crystal, symmetry, case, theory, remark, result
K2MnSe2, Ibam, "neutral H interstitial, 30-atom cell", PBEsol+DMFT, not the ground state, maximum PM-phase persistent d-shell moment 4.742 μ_B; highest instantaneous on-site magnetic moment of the d electrons 4.769 μ_B
IrCoCu2Al6, P3m1, "Ni replacing Cu (Ni_{Cu}) (next to 8 Al and 3 Co), doped with 12.5% nickel", DFT (r2SCAN), -, unit-cell parameter a 4.088 Å; c-axis lattice parameter 10.04 Å; ⟨d⟩ from the doped site to its 11 NNs 2.565 Å; relative variation of the volume per atom -0.409 %
Hg2ZnS3, C2, "Ga replacing Hg (Ga_{Hg}), doped with 12.5% gallium", r2SCAN+D3(BJ), -, net magnetic moment of the simulation cell (spin only) 0.971 μ_B; highest spin moment of any atom 0.172 μ_B
Ti2CrCo, P4/mmm, "(110) surface, 4.2 Å film", DFT (PBEsol), -, work function Φ 4.08 eV
CaPtIn5, P4/mmm, "Fe replacing Pt (Fe_{Pt}), 1 in every 4 substituted", DFT (r2SCAN), -, ΔE_sub 2.21 eV
Mg2Si2P3As, C2, "Te substituting for As, 1 in 8", DFT (r2SCAN), -, theoretical maximum bandgap in the neighbourhood of the Fermi energy 1.516 eV; theoretical gap between the highest occupied and lowest unoccupied levels 0.000 eV
Nb5Ru6Pt, Immm, -, DFT (PBEsol), -, wavenumber of the lowest-lying optical phonon at the Brillouin zone centre (negative if imaginary) 78.33 cm-1
AgMnZrS4, Imma, -, B1WC, not the ground state, highest spin moment of any atom 4.027 μ_B
Ti4CO5 (100) surface, C2/m, t_film = 6.1 Å, DFT (PBEsol), -, E_surf 0.76 J m⁻²
HfS2 (001) surface, Fd-3m, t_film = 10.2 Å, r2SCAN+D3(BJ), -, ionization energy 6.09 eV
Ca2Pd2Si, Fdd2, "neutral Pd antisite on the Ca site (Pd_{Ca}), 30-site supercell, all Δμ = 0 relative to the elemental phases", DFT (r2SCAN), -, formation enthalpy 1.17 eV
W4Se7S, Cm, -, r2SCAN+D3(BJ), doubtful, electron effective mass 0.50 mₑ